Simulation summary

| formula | symmetry | measured | functional | ΔEf [eV per atom] |
|---|---|---|---|---|
| Hf2ZrBeN | Cmcm | - | r2SCAN meta-GGA | -0.9 |
| NaSrVO4 | P3 | - | r2SCAN+U | -2.7 |
| NaCaAs | Pnma | - | r2SCAN+rVV10 | -1.0 |
| LuMn5Bi6 | P-31m | - | r2SCAN meta-GGA | -0.1 |
| NdMg2Si2 | P4/mmm | - | r2SCAN meta-GGA | -0.5 |
| SrCl | Fm-3m | - | DFT (PBE) | -1.6 |
| Cr2VF6 | P21/c | - | r2SCAN meta-GGA | -2.8 |
| NaMn2AsS | P4mm | - | r2SCAN meta-GGA | -0.9 |
| CuAuI4 | C2/c | - | HSE06 hybrid DFT | -0.2 |
| Al2CrV2O11 | Cm | - | r2SCAN meta-GGA | -2.5 |
| LuBiO2Se | P21/m | - | HSE06+D3 | -2.1 |
| NaCu(CN)2 | P63/mmc | - | r2SCAN meta-GGA | -0.1 |
| Cs2SiS3 | C2/m | - | DFT (PBE) | -1.2 |
| RhTe2I | Pca21 | - | PBE+D3 | -0.4 |
| Ba4FeO5 | Cmcm | - | r2SCAN+U | -2.6 |
| Sr2CoO2Cl2 | I4/mmm | - | r2SCAN+rVV10 | -2.5 |
| Lu4B2O9 | P21/m | - | HSE06 hybrid DFT | -3.3 |
| Lu3PdPt2Sn3 | P-62m | - | r2SCAN meta-GGA | -1.1 |
| alpha-Ti2O3 | - | formation enthalpy -1521 kJ/mol (trigonal, 298 K) | r2SCAN meta-GGA | -3.2 |
| BaAgP | P-6m2 | - | HSE06 hybrid DFT | -0.8 |
| Zr6Ta2Mo2C9 | R-3m | - | r2SCAN meta-GGA | -0.8 |
| orthorhombic CsSnBr3 | - | - | r2SCAN+rVV10 | -1.4 |
| RbGaSe2 | I-42d | - | r2SCAN+rVV10 | -1.1 |
| Ca2YGe2Si2 | P-4m2 | - | r2SCAN meta-GGA | -0.6 |